rocksalt titanium carbide (Fm-3m) was studied in HSE06 with spin-orbit coupling, where its Weyl node separation (nodes closest to E_F, HSE06) equals 0.00 Å⁻¹ and its log₁₀ of the HSE06 free-electron density n (cm⁻³) at 300 K equals 21.3.